compound; space group; case; functional; remark; result
Cl solute at the Σ5(210)[001] STGB in fcc Cu; -; Cu-site substitution, d = 0.9 Å from the GB plane, GB area per solute 0.86 nm²; r2SCAN; this method missed its lab check; segregation energy ΔE_seg from a bulk Cu substitutional site (negative if bound) -0.80 eV
the gas-phase dissociation TaCl4(NHMe) → TaCl4 + NHMe; -; -; ωB97M-V//ωB97X-D3(BJ); not checked against measurements; BDE at 0 K 3.36 eV
Ag single atom on divacancy-defective freestanding h-BN monolayer; -; -; RPBE on r2SCAN+rVV10 geometries; the same calculation in r2SCAN+rVV10 missed its lab check; "E_b at the lowest-energy site, relative to the free atom (positive = bound) 3.11 eV; penetration transition-state energy vs. free atom -2.87 eV; relative energy of the deepest site (zero: adatom on pristine sheet) -3.33 eV; transition-state energy of through-layer migration, adatom on the pristine layer as reference -3.09 eV"
non-crystalline SiO₂ carrying 4.1 Si-CH₃ terminations per nm² of surface; -; "Hf atom (in HfI3; bonded to 3 I, and to O of the surface) of reacted HfI4 (split into HfI3 (on O) and I (on Si)), θ = 0.69 nm⁻²"; r2SCAN ΔSCF on r2SCAN+rVV10 geometries; "not checked against measurements; one small patch, and a learned potential made the glass; other products may be lower; less sure for a transition metal in a compound"; "E_B(Hf 4f7/2) − E_B(Hf 4f7/2 of Hf bonded to 4 I in gas-phase HfI₄) -1.17 eV; initial-state part of BE(Hf 4f7/2) − BE(4f7/2 of Hf bonded to 4 I in HfI₄ gas) -0.83 eV; screening contribution to the Hf 4f7/2 binding energy shift with respect to Hf bound to 4 I atoms in gaseous HfI₄ -0.34 eV"
a-InGaZnO₄ (low density, 5.24 g/cc); -; "In atom (neighbours O at 1.99, 2.05, 2.10 and 2.14 Å; nearest metal In at 3.16 Å; 4.4 Å from the defect) at an O vacancy (charge +1; the missing O was bonded to 2 In and 2 Zn; nearest metals In at 2.2 Å, Zn at 2.4 Å, In at 2.5 Å, Zn at 2.6 Å and Ga at 3.7 Å)"; LAK on r2SCAN geometries; "not checked against measurements; a learned potential made the glass; the isotropic part lacks core polarization; this form is never the stable one in HSE06"; "Fermi contact term for ¹¹⁵In 68.6 MHz; weakest principal hyperfine coupling to the indium-115 nucleus 66.0 MHz; ¹¹⁵In hyperfine coupling tensor principal component (intermediate in magnitude) 66.5 MHz; ¹¹⁵In hyperfine interaction along the principal axis of strongest coupling 73.4 MHz"
rutile (titanium dioxide); -; W atom occupying a Ti lattice site, charge +1, spin 1/2, about D2h symmetry, nucleus: W with 6 O at 1.91 to 1.98 Å, part of the defect and with the most spin; HSE06; "transition-metal guests' couplings missed their lab check; the orbital term is left out, and may be large; the isotropic part lacks core polarization; in a test radical the isotropic part was over 25% off the all-electron value"; dipolar hyperfine constant T(¹⁸³W) (A∥ = A_iso + 2T) -30.2 MHz
gaseous [MnBr2]2; -; -; ωB97M-V//PBE0-D3(BJ); "spin-contaminated; a ground state's spin is unsure"; energy of the undecet relative to the singlet 6.5 kJ/mol
adsorbed O₃ on bare Ru(0001); -; coverage 0.99 per nm², reacted: split into 3 × O (on Ru), 2 O-O bonds opened; vdW-DF2; the same calculation in r2SCAN+rVV10 missed its lab check; reactive adsorption energy from the gas (negative if exothermic) -9.70 eV
a-HfO₂ with a surface OH coverage of 6.7 per nm²; -; "reaction Ru(tmm)(CO)3 → Ru(tmm)(CO)2* + CO (Ru(tmm)(CO)3 = tricarbonyl(trimethylenemethane)ruthenium) at a full inhibitor layer of aniline (bound by aniline + OH* → C6H6N* + H2O; 4.2 per nm²), less one molecule per cell,, in-plane cell area 1.19 nm², pressure of the gas 10 Pa"; transition-state theory on r2SCAN+rVV10; "not checked against measurements; from a constrained structure, not a true saddle; one patch of a glass that a learned potential made; with estimated vibrations"; "log10 of the site-normalised net rate (s⁻¹) at 150 °C, parallel reactions not considered -23.1; log10 of the site-normalised net rate (s⁻¹) at 250 °C, parallel reactions not considered -18.8; log10 of the site-normalised net rate (s⁻¹) at 350 °C, parallel reactions not considered -15.8"
amorphous Al2O3; -; reaction Al-O + CH3OH → Al-OCH3 + H-O of one molecule with one Al-O bond, at one 1.72 Å bond picked for a low product, with the attacked Al bonded to 4 O, and the leaving O to 3 Al at angles of 127° and 148° to the bond, in the product; r2SCAN+rVV10; "a learned potential made the glass; other bonds change too; the molecule falls apart with no barrier; the attacked bond doesn't fully break"; "Al–O distance (attacked atom to leaving atom) 1.78 Å; d(Al–O) between the attacked atom and the O from the molecule 1.85 Å; O(molecule)–H(transferred) distance 3.05 Å; distance between the leaving-group oxygen and the transferring hydrogen 0.97 Å"
adsorbed MoO(OH)F₂ on Mo(110); -; -; optB88-vdW//rev-vdW-DF2; the same calculation in rev-vdW-DF2 missed its lab check; formation energy taking Mo(s), HF(g), H₂O(g) and H₂(g) as the reference states -4.57 eV
gas-phase oxidative addition IrCp(CO) + NH3 → IrH(NH2)Cp(CO); -; -; transition-state theory with Eckart tunneling on ωB97M-V//ωB97X-D3(BJ); "this method missed its lab check on rates; needs a change of spin, so may be far slower; overstated, as the saddle lies below the reactants; may be far slower at low pressure; strong spin-orbit coupling is left out"; "log10 of the ratio of the singlet-path reaction rate to the collision rate at 100 °C in the high-pressure limit -0.1; log10 of the ratio of the singlet-path reaction rate to the collision rate at 200 °C in the high-pressure limit -0.6; log10 of the ratio of the singlet-path reaction rate to the collision rate at 300 °C in the high-pressure limit -1.3; log10 of the ratio of the singlet-path reaction rate to the collision rate at 400 °C in the high-pressure limit -1.8"
diamond cubic Si; Fd-3m; B on Si's site next to interstitial Fe, charge 0, spin 3/2, about C3v symmetry, nucleus: Fe with 1 B at 2.26 Å and 9 Si at 2.40 to 2.81 Å, part of the defect and with the most spin; r2SCAN on HSE06 geometries; "transition-metal guests' couplings missed their lab check; the orbital term is left out, and may be large"; "isotropic ⁵⁷Fe hyperfine coupling constant A_iso -10.5 MHz; iron-57 axial hyperfine constant (A∥ − A_iso)/2 2.12 MHz"
AlN(10-10), with one NH2 on each top Al and one H on each top N; -; -; r2SCAN+rVV10; a thin slab's edges, which may be those of its other face; valence band edge energy on the absolute vacuum scale -5.27 eV
wz-ZnO; -; (0001) film, ε_xx = ε_yy = +3%; r2SCAN; the same calculation in r2SCAN+rVV10 missed its lab check; "ion-clamped dielectric constant perpendicular to c 4.41; high-frequency dielectric constant parallel to the c axis 4.36"
fluorinated In₂O₃(111) (bixbyite), 3.4 bridging F per nm², after replacing each of 3.4 O per nm² with 2 F; -; reaction O(surface) + 2 HF(g) → 2 F(surface) + H2O(g), in-plane supercell area: 1.78 nm2; RPBE//r2SCAN+rVV10; "not checked against measurements; a rebuilt layer, which a real surface needn't reach"; "mean ΔE_rxn from zero up to this coverage -0.78 eV; average reaction energy from 2.3 per nm² to this coverage -0.64 eV"